{"compound": "initially bare ZrN(100), after adsorbing 4.8 S per nm²", "system": "0.84 nm² cell", "method": "r²SCAN+rVV10", "remark": "a rebuilt layer, which a real surface needn't reach", "q_S from Bader charge analysis, averaged over added S with 2 Zr in the first coordination shell [e]": -1.05, "average S-Zr distance for added S with 2 bonded Zr neighbors [angstrom]": 2.505}
{"compound": "bare NiAl(110)", "system": "ordered monolayer of the carboxylic acid C13H23F3O2 (R-COOH → RCOO* + ½ H2, R = 12,12,12-trifluorododecyl), 2.89 molecules per nm², 1 per cell", "method": "rev-vdW-DF2", "number of gauche defects in the chains [per cell]": 0, "mean number of adsorbate–substrate bonds [per molecule]": 2, "mean molecule–substrate oxygen–aluminum bond distance [angstrom]": 1.90}
{"compound": "antiparallel BL HfS2 in the AbC AcB → AbC BaC sliding transition", "system": "εxx = εyy = -2%, atomic planes listed from the bottom, A/B/C for anions and a/b/c for cations", "method": "optB86b-vdW", "remark": "not checked against measurements", "max. interlayer shear stress [MPa]": 251}
{"compound": "Si(NH2)2(OH)-NHSiH3 + H2O reaction in aqueous solution (Si–N cleavage, silicon nitride cluster model)", "system": "pure water, 6 explicit water molecules added, via the associative pathway", "method": "PBE0-D3(BJ)/SMD//B3LYP-D4", "remark": "this method missed its lab check; ωB97M-V's Si-N barriers are far below those from measured etch rates", "ΔG‡ at 25 °C (maximum rise in G from the reactants or any prior minimum) [kJ mol⁻¹]": 43.9, "log10 of the per-bond transition state theory rate in s⁻¹ at 25 °C in pure H2O": 5.1}
{"compound": "Al2O3 (amorphous, surface OH: 7.2 nm⁻²)", "system": "band of the bend of OH bonded to Al (mixed with the Al-O stretch of OH bonded to Al; the higher in wavenumber of 2 such; 2 modes per cell), computational cell 1.1 nm² in area", "method": "r²SCAN+rVV10", "remark": "one small patch, and a learned potential made the glass", "contrib. of named motion to band [%]": 43}
{"compound": "Mg/Hf co-substituted GaN in the layered hexagonal phase, kept flat, with cation-site fractions of 8.33% and 8.33%, respectively", "system": "epitaxial constraint: wurtzite-phase (0001), biaxial strain -2%, single quasirandom configuration, Ga40Mg4Hf4N48", "method": "r²SCAN+rVV10", "average Bader charge of Ga [e]": 1.68, "average Bader charge of Mg [e]": 1.70, "average Bader charge of Hf [e]": 2.36, "average Bader charge of N [e]": -1.74}
{"compound": "amorphous InGaZnO4 with 6.9 OH per nm²", "system": "band of the antisymmetric Mo-O stretch of O bonded to Mo (one mode per cell) at the reacting site after the step O-H* + MoO2Cl2 → O-MoO2Cl* + HCl, 1.2 nm² cell", "method": "r²SCAN+rVV10", "remark": "such values missed their lab check in r2SCAN+rVV10; one small patch, and a learned potential made the glass; the product may have lower forms", "harmonic wavenumber [cm^-1]": 936, "harmonic wavenumber with deuterium substituted for hydrogen [cm^-1]": 935}
{"compound": "amorphous phase of HfAl2O5", "system": "reaction Hf-O + NH3 → Hf-NH2 + H-O of one molecule with one Hf-O bond, for one 2 Å Hf–O linkage taken as typical, its attacked Hf having 7 bonds to O and its outgoing O having 1 to Al and 2 to Hf, at 103° and 121° to the linkage", "method": "rev-vdW-DF2 on r²SCAN+rVV10 geometries", "remark": "barely checked against measurements; a learned potential made the glass; other bonds change too; probably about 0.2 eV too low, to judge by coupled cluster on molecules; the search is unsure in glasses with a metal; the attacked bond doesn't fully break", "saddle-point energy (isolated molecule + pristine glass taken as zero) [eV]": 2.63, "barrier height from the molecule's lowest-energy configuration adjacent to the bond [eV]": 1.79}